Calculated properties

compound; symmetry; system; method; remark; result; experimental value
In3AlN4; Pm; -; GFN1-xTB (tight binding); -; V/N 16 Å³/atom; -
MgZnSiO4; Imma; neutral Si vacancy (V_Si), 28-site supercell; GGA-PBEsol; -; "net spin magnetisation per cell 3.994 Bohr magnetons; largest local spin magnetic moment μ_spin 0.374 Bohr magnetons"; -
In6SbAs2P3; P31m; -; SevenNet-0 (machine-learned potential); -; ΔHf -0.2 eV/atom; -
TaNbAl6; C2/m; -; r²SCAN; -; density of states N(E) averaged over approximately EF ± 0.2 eV 0.125 states/eV per atom; -
4H-zinc monoselenide(10-10) surface; -; 6.9 Å thick; HSE06@PBE; -; VBM depth below vacuum 6.3 eV; ZnSe (F-43m): ionisation energy 6.76 eV
NiAs-type vanadium monophosphide(10-10) surface; -; 5.3 Å thick; GGA-PBEsol; -; density of states N(E) averaged over approximately EF ± 0.2 eV 0.968 states/eV per atom; -
In4AlP5; R3m; Ge incorporated on the P sublattice (Ge_P) (site 1 of 5), 20% Ge-doped; GGA-PBE; -; calculated occupied-unoccupied gap 0.000 eV; -
Al4SbPAs2; Pm; -; PET-OMAD-S (machine-learned potential); -; ΔHf -0.4 eV/atom; -
Mg7V; Fm-3m; -; WC; not the ground state; "density of states N(E) averaged over approximately EF ± 0.4 eV 0.667 states/eV per atom; DOS spin polarization near EF 1.69 %; largest local spin magnetic moment μ_spin 2.589 Bohr magnetons"; -
Ni2Al5(1 0 0) surface; C2/m; 4.4 Å thick; r²SCAN; -; density of states N(E) averaged over approximately EF ± 0.2 eV 0.538 states/eV per atom; -
Cd2SSe(1 1 0) surface; P4/mmm; 5.5 Å thick; DFT-LDA; -; "average nearest-neighbor distance 2.636 Å; film thickness measured between the outermost atomic centers 3.217 Å; shortest nearest-neighbor distance 2.556 Å"; -
ScIn2Al2N5; R3m; -; SevenNet-0+D3(BJ) (machine-learned potential); -; ΔHf -0.9 eV/atom; -